| Compound | Space group | Case | Method | Remark | Axial ZFS DSS from the spin-spin interaction alone [MHz] | Spin-spin ZFS parameter abs(ESS) [MHz] |
|---|---|---|---|---|---|---|
| C | Fd-3m | Ga on C's site, charge +1, spin 1, about C3v symmetry | PBEsol on HSE06 geometries | such values missed their lab check; probably depends on the cell's size; not corrected for spin contamination | 919 | 0.00 |
| BN | F-43m | Zn on B's site, charge +1, spin 1, about C3v symmetry | HSE06 | such values missed their lab check; not corrected for spin contamination | 2506 | 0.00 |